At the GGA-PBE level, Al1 Cr2 N3 Ti2 (P63mc) (-3% biaxial strain parallel to (0001)) (remark: doubtful: a reported test of magnetic order or of stability may not show what is said of it) shows a spin polarisation of the electronic states near the Fermi level of 30.60 % and a largest on-site spin moment of 2.257 μB. According to GGA-PBEsol, ordered FeSe0.75Te0.25 (Pmm2) ((001) in-plane biaxial strain of +2%, no out-of-plane cell relaxation) (remark: doubtful) has a spin polarisation of the electronic states near the Fermi level of -38.02 % and a strain energy per atom of 6.885 meV atom⁻¹.